First-principles data

compound & case & method & remark & result \\
\hline
amorphous SiO2 film surface with an areal OH density of 4.1/nm² & reaction OH* + Si(OH)(OtBu)3 → C12H27O4Si* + H2O (Si(OH)(OtBu)3 = tris(tert-butoxy)(hydroxy)silane) at a full inhibitor layer of (dimethylamino)trimethylsilane (bound by SiMe3(NMe2) + H* → SiC3H9* + C2H7N; 2.8 per nm²), surface cell area 1.45 nm² & r²SCAN+rVV10 & one patch of a glass that a learned potential made; the slab has a lower form & Bader charge on the reacting Si atom in the transition state 3.33 e; Bader charge on the reacting H atom in the transition state 0.66 e \\
clean tungsten (110) surface & reaction C4H12NSi* → CH3* + C3H9NSi* at a full inhibitor layer of bis(dimethylamino)dimethylsilane (bound by SiMe2(NMe2)2 → SiC4H12N* + C2H6N*; 1.3 per nm²), surface cell area 1.48 nm² & r²SCAN+rVV10 & - & Bader charge on the reacting Si atom in the transition state 1.40 e; Bader charge on the reacting C atom in the transition state -0.46 e; Bader charge on the reacting N atom in the transition state -1.46 e \\